Calculated properties

Calculations on monoclinic GaTlSeTe (Cm) with DFT (PBEsol) yield a ⟨d⟩ from the Tl site to its 6 NNs of 3.262 Å.